Computed values

DFT-HSE06 gives monoclinic GaBaF5 (C2/c, #15) a calculated least direct gap of 8.32 eV and a calculated band gap with spin-orbit coupling of 8.31 eV. DFT-HSE06 gives triclinic Cs2Fe2O9P2 (P-1, #2) a calculated least direct gap of 4.35 eV. DFT-HSE06 predicts that orthorhombic H4O5S (P212121, #19) has a calculated least direct gap of 8.02 eV and a calculated band gap with spin-orbit coupling of 7.98 eV. DFT-HSE06 gives monoclinic FeSr2SbO6 (C2/m, #12) a calculated least direct gap of 3.56 eV and a calculated band gap with spin-orbit coupling of 3.49 eV. DFT-r2SCAN predicts that monoclinic Zn2Rb4Cs2O5 (C2/m, #12) has a calculated least direct gap of 2.16 eV. GW (G0W0 from r2SCAN) predicts that hexagonal YBaGe4N7 (P63mc, #186) has a calculated least direct gap of 3.07 eV, a quasiparticle weight at valence top of 0.77, a quasiparticle weight at conduction bottom of 0.82, a calculated band gap with spin-orbit coupling of 3.07 eV and a calculated least direct gap with spin-orbit coupling of 3.07 eV. DFT-HSE06 gives Cs2NaEuF6 (Fm-3m) a calculated least direct gap of 5.24 eV. DFT-HSE06 gives HoOF (R-3m) (remark: 4f levels left out) a calculated least direct gap of 6.77 eV.